Crystal & Space group & System & Theory & Remark & Result \\
\hline
beta-Ga2O3 & C2/m & C on O's site next to N on O's site, in its lowest form at each charge & DFT-r2SCAN & not checked against measurements & charge-state +1 relaxation volume, Fermi level pinned to the valence band edge 6.1 Å^3; ΔV$_{rel}$ (q = +1, E$_{F}$ = E$_{C}$) 13.3 Å^3; dE_f/dε_∥ ((001) biaxial strain, tension positive, charge state +1, E$_{F}$ = E$_{VBM}$) -54 meV/%; first derivative of the defect formation energy with respect to tensile strain, [100] uniaxial stress, q = +1, Fermi level pinned at the top of the valence band 45 meV/% \\
face-centered cubic Ir & - & Y$_\text{Ir}$ & RPBE & the same calculation in PBEsol missed its lab check & defect relaxation volume 8.5 Å^3; formation energy sensitivity to equibiaxial tensile strain in the (111) plane, ∂E$_{form}$/∂ε -265 meV/%; formation energy change per unit tensile strain under [100] uniaxial stress -79 meV/% \\
4H-SiC & P63mc & Hg on Si's site, in its lowest form at each charge & DFT-HSE06 & not checked against measurements & V$_{rel}$ (q = 0) 10.8 Å^3; formation energy sensitivity to equibiaxial tensile strain in the (001) plane for the defect with charge 0, ∂E$_{form}$/∂ε -208 meV/%; ∂E$_{form}$/∂ε for [100] uniaxial loading with free lateral relaxation, tensile strain positive, charge 0 -82 meV/% \\
wurtzite AlN & P63mc & C on N's site next to Si on Al's site, in its lowest form at each charge & DFT-r2SCAN & not checked against measurements & V$_{rel}$ (q = 0) 0.2 Å^3; formation energy sensitivity to equibiaxial tensile strain in the (001) plane for the defect with charge 0, ∂E$_{form}$/∂ε -1 meV/%; strain derivative of the defect formation energy for uniaxial stress along [100] (tensile strain positive), charge state 0, minimum over defect orientations -3 meV/%; dE_f/dε for uniaxial stress ∥ [100] (ε > 0 in tension, q = 0, max. over orientations) 6 meV/% \\
rhombohedral LaAlO$_{3}$ & - & Si$_\text{Al}$, lowest-energy structure taken separately for each charge & DFT-HSE06 & rough, as the host's stress is far from linear; not checked against measurements & charge-state +1 relaxation volume, Fermi level pinned to the valence band edge -4.5 Å^3; ΔV$_{rel}$ (q = +1, E$_{F}$ = E$_{C}$) -5.9 Å^3; dE_f/dε_∥ ((001) biaxial strain, tension positive, charge state +1, E$_{F}$ = E$_{VBM}$) 93 meV/%; first derivative of the defect formation energy with respect to tensile strain, [100] uniaxial stress, q = +1, Fermi level pinned at the top of the valence band 21 meV/% \\
B20 CoSi & P2$_{1}$3 & As$_\text{Si}$ & RPBE & not checked against measurements & defect relaxation volume 3.4 Å^3; formation energy sensitivity to equibiaxial tensile strain in the (001) plane, ∂E$_{form}$/∂ε -53 meV/%; formation energy change per unit tensile strain under [100] uniaxial stress -19 meV/% \\
L12 Al$_{3}$Sc & Pm$\bar{3}$m & S$_\text{Sc}$ & DFT-PBEsol & not checked against measurements & defect relaxation volume 6.1 Å^3; (dE_f/dε_∥)_min over orientations, (001) biaxial strain, tension positive -119 meV/%; max. slope of formation energy vs. (001) in-plane biaxial tensile strain across orientational variants of the defect -22 meV/%; dE_f/dε for uniaxial stress ∥ [100] (ε > 0 in tension, min. over orientations) -49 meV/%; dE_f/dε for uniaxial stress ∥ [100] (ε > 0 in tension, max. over orientations) 31 meV/% \\
RhSi & Pnma & interstitial B, another low site, B next to 3 Rh and 4 Si, 1.66 Å from the nearest ideal Rh site & DFT-r2SCAN & rough, from a coarse k-mesh & defect relaxation volume 8.7 Å^3 \\
diamond cubic Si & - & nearest-neighbor B$_\text{Si}$–Cu$_\text{i}$ pair, lowest-energy structure taken separately for each charge & DD-r2SCAN & - & V$_{rel}$ (q = 0) -10.7 Å^3; formation energy sensitivity to equibiaxial tensile strain in the (001) plane for the defect with charge 0, ∂E$_{form}$/∂ε 83 meV/%; strain derivative of the defect formation energy for uniaxial stress along [110] (tensile strain positive), charge state 0, minimum over defect orientations 34 meV/%; dE_f/dε for uniaxial stress ∥ [110] (ε > 0 in tension, q = 0, max. over orientations) 44 meV/% \\
zircon-type HfSiO$_{4}$ & - & N$_\text{O}$, lowest-energy structure taken separately for each charge & DFT-r2SCAN & not checked against measurements & V$_{rel}$ (q = 0) 2.5 Å^3 \\
rock-salt TiC & Fm-3m & Ga on Ti's site & DFT-PBEsol & not checked against measurements & defect relaxation volume 1.5 Å^3; formation energy sensitivity to equibiaxial tensile strain in the (001) plane, ∂E$_{form}$/∂ε -39 meV/%; formation energy change per unit tensile strain under [100] uniaxial stress -16 meV/% \\
monoclinic ZrO$_{2}$ & P2$_{1}$/c & Nb$_\text{Zr}$, lowest-energy structure taken separately for each charge & DFT-HSE06 & not checked against measurements & charge-state -1 relaxation volume, Fermi level pinned to the valence band edge 0.8 Å^3; ΔV$_{rel}$ (q = -1, E$_{F}$ = E$_{C}$) 1.4 Å^3 \\